Simulation summary

TiFeCoPt (P4mm) was studied in r²SCAN (remark: doubtful), where its density of states within about 0.2 eV of the Fermi level equals 0.809 states/eV per atom, its mean Fermi velocity equals 2.503 10⁵ m/s, its spin polarisation near the Fermi level equals -68.63 % and its largest spin moment on one atom equals 2.579 μB.
Within HSE03, Ba$_2$SrTi$_3$O$_9$ (Cm) is found to have a theoretical band gap of 3.3 eV.
Experimentally, GeO2 (P3121) has a band gap of 6.6 eV (hexagonal, quartz type). Within PBEsol+D3(BJ), quartz-type germanium oxide is found to have a theoretical band gap of 3.2 eV.
MgCdSeTe (Pmm2) was studied in r²SCAN, where its hole mass (harmonic mean over directions) equals 0.362 m_e.
Within EAM (force field), Co$_3$Cu$_4$Pt (P3m1) is found to have a volume of 12 Å³ per atom.
Within PBEsol, Mo3CrN4 (C2/m) (at 5 GPa) is found to have a lattice constant a of 4.834 Å, a lattice constant b of 2.787 Å, a lattice constant c of 10.96 Å, a density of 8.902 g/cm³, a mean distance to the nearest neighbour of 2.098 Å and a shortest distance from Mo to its first shell of neighbours of 2.143 Å.
Within SCAN, CuIn$_4$AuSn$_4$ (C2) ((001)-plane biaxial strain: -0.75%) (remark: doubtful: the k-mesh, or the interpolation on it, may be too coarse) is found to have a density of states within about 0.2 eV of the Fermi level of 0.359 states/eV per atom.
MgS$_2$ (C2/m) was studied in PBE, where its shear modulus (Hill average) equals 15.42 GPa, its Young's modulus (Hill average) equals 42.29 GPa, its Poisson's ratio (Hill average) equals 0.372, its longitudinal speed of sound in a polycrystal equals 5.729 km/s, its transverse speed of sound in a polycrystal equals 2.589 km/s and its elastic Debye temperature equals 313.6 K.
Within PBEsol, RuIrGeSi (P4mm) (+1% equibiaxial strain in (001), other strain components zero) is found to have a mean distance to the nearest neighbour of 2.552 Å, a shortest distance from Ru to its first shell of neighbours of 2.502 Å and a longest distance from Ru to its first shell of neighbours of 2.928 Å.
Within EAM (force field), AgPb3 (I4/mmm) (+0.75% biaxial strain in the (100) plane) is found to have an energy relative to the unstrained cell of 0.170 meV/atom and a mean in-plane stress, positive in tension of 0.130 GPa.
AgCuGa$_2$Se$_4$ (I-4) ((001)-plane biaxial strain: -2%) was studied in PBE, where its energy relative to the unstrained cell equals 4.019 meV/atom and its mean in-plane stress, positive in tension equals -1.340 GPa.
Within PET-OMat-S (machine-learned potential), Ba$_2$HfReO$_6$ (P4/mmm) is found to have a volume of 14 Å³ per atom.
Within r²SCAN, NaBr (sodium bromide) (Cmcm) (remark: doubtful) is found to have a mean distance to the nearest neighbour of 2.916 Å and a mean distance from the Na site to its 7 nearest neighbours of 3.240 Å.
Sr2NBr (R-3m) (on the lattice of Ba2NBr) was studied in PBE+D3(BJ), where its theoretical band gap equals 1.3 eV.
Within AM05, Ga2AlSb3 (I-4m2) is found to have an elastic constant C13 of 35.86 GPa, an elastic constant C33 of 79.87 GPa, an elastic constant C44 of 38.59 GPa, a Poisson's ratio (Hill average) of 0.246, a Vickers hardness (empirical estimate) of 4.657 GPa and a longitudinal speed of sound in a polycrystal of 4.250 km/s.
Within r²SCAN, Zn$_2$Al$_2$O$_5$ (P6$_3$/mmc) is found to have a theoretical smallest direct gap of 2.535 eV.
Within r²SCAN, CdSn$_2$ZnO$_4$ (Pmm2) (remark: doubtful) is found to have a hole mass (harmonic mean over directions) of 1.397 m_e.
wurtzite CdS (P63mc) (+2.4% biaxial strain in the (11-20) plane) was studied in Stillinger-Weber (force field), where its energy relative to the unstrained cell equals 11.58 meV/atom and its mean in-plane stress, positive in tension equals 3.033 GPa.
When Sb (R-3m) is measured, the bulk modulus is 38 GPa (adiabatic, ultrasonics). simple cubic elemental antimony was studied in PBE, where its bulk modulus equals 55 GPa.
When SrTiO3 (cubic perovskite, Pm-3m) is measured, the smallest direct gap is 3.75 eV (Γ-Γ). SrTiO3 (P4mm) was studied in GW (G0W0@PBE), where its theoretical smallest direct gap equals 3.902 eV.
Within MACE-MPA-0 (machine-learned potential), VFe$_2$Al (Fm-3m) is found to have a longitudinal speed of sound in a polycrystal of 7.660 km/s, a transverse speed of sound in a polycrystal of 4.394 km/s and an elastic Debye temperature of 639.6 K.
SnSi7 (P-43m) was studied in AM05+SOC (remark: doubtful: it includes the strain energy of another functional's geometry), where its energy of formation equals 0.1 eV per atom.
Measurements on NiAl (Pm-3m) find a formation enthalpy of -0.60927 eV/atom (298 K). Within PBE, B2 nickel monoaluminide is found to have an energy of formation of -0.7 eV per atom.
Within PBEsol, BaSrFeBiO$_6$ (F-43m) ((001)-plane biaxial strain: +2.4%) (remark: not the ground state) is found to have a net moment of 0.3 μB per atom.